formula, symmetry, case, functional, minimum distance between the two chromium atoms [Å]
Mg5CrSi6O18, P-1, middle pair, DFT-HSE06, 3.416